Computed values

* jeppeite (K$_2$O$_{13}$Ti$_6$): r2SCAN+rVV10 formation energy -3.25 eV atom⁻¹
* Mo3Zn2N in P4132: r²SCAN formation energy -0.20 eV atom⁻¹
* Ba3Lu4O9 in R32: r²SCAN formation energy -3.48 eV atom⁻¹
* ZrSnF6 in Cmme: r2SCAN+rVV10 formation energy -3.47 eV atom⁻¹
* In3Sb2Te in Immm: r2SCAN+rVV10 formation energy -0.19 eV atom⁻¹
* InScTe$_3$ in Pnma, no. 62: r²SCAN formation energy -0.91 eV atom⁻¹
* AlCu$_2$La$_2$ in Immm, no. 71: r²SCAN formation energy -0.29 eV atom⁻¹
* alpha-O$_3$W in P4/nmm, no. 129: HSE formation energy -2.12 eV atom⁻¹ [experimental value: O3W (yellow, P21/c): formation enthalpy -200.8 kcal/mol (298 K)]
* MnZn$_2$ in I4$_1$/amd, no. 141: r²SCAN formation energy -0.09 eV atom⁻¹
* AgCu2SbTe4 in I-42m: HSEsol formation energy -0.12 eV atom⁻¹
* Hf$_2$HgPd$_3$ in P4mm, no. 99: r²SCAN formation energy -0.69 eV atom⁻¹
* Zn3Al2Te6 in R3: HSEsol formation energy -0.56 eV atom⁻¹
* PdRh$_7$ in Fm$\bar{3}$m, no. 225: r²SCAN formation energy 0.06 eV atom⁻¹
* InNdZn in P6$_3$/mmc, no. 194: r²SCAN formation energy -0.56 eV atom⁻¹
* Bi$_3$TeY$_4$ in I4/mmm, no. 139: r2SCAN+rVV10 formation energy -1.27 eV atom⁻¹
* orthorhombic Li₅AsSe₄Br₂ in Amm2, orthorhombic: r2SCAN+rVV10 formation energy -1.13 eV atom⁻¹
* Bi3InS6 in P21/m: r2SCAN+rVV10 formation energy -0.49 eV atom⁻¹
* C$_3$Sn$_2$Zr$_5$ in R$\bar{3}$m, no. 166: r²SCAN formation energy -0.92 eV atom⁻¹
* PaTe$_4$Y in R$\bar{3}$m, no. 166: r2SCANh formation energy -1.18 eV atom⁻¹
* Mg2VWO6 in P1: r2SCAN+U+rVV10 formation energy -2.60 eV atom⁻¹
* In$_2$O$_7$V$_2$ in C2/m, no. 12: r2SCANh formation energy -2.29 eV atom⁻¹
* Pd$_4$Zn in R$\bar{3}$m, no. 166: r²SCAN formation energy -0.21 eV atom⁻¹
* B$_2$BaNaO$_6$Y in R$\bar{3}$, no. 148: r²SCAN formation energy -3.02 eV atom⁻¹
* Hg4Se3S in R3m: r²SCAN formation energy -0.24 eV atom⁻¹
* Lu3InS6 in Cmc21: r2SCAN+rVV10 formation energy -1.91 eV atom⁻¹
* delafossite CuLaO$_2$: HSE06+D3 formation energy -2.38 eV atom⁻¹
* AgK$_2$S$_4$Ta in Fddd, no. 70: r2SCAN+rVV10 formation energy -1.18 eV atom⁻¹
* Co$_2$Sn$_7$Th$_3$ in Cmmm, no. 65: r²SCAN formation energy -0.41 eV atom⁻¹
* CuIr$_2$Sm$_2$ in Immm, no. 71: r²SCAN formation energy -0.66 eV atom⁻¹
* Rh2NbGa in Fm-3m: r²SCAN formation energy -0.56 eV atom⁻¹
* Cr2WO6 in Pbcn: r2SCAN+U+rVV10 formation energy -2.26 eV atom⁻¹
* Ba$_4$SbSn in I4$_1$/amd, no. 141: r2SCAN+rVV10 formation energy -0.92 eV atom⁻¹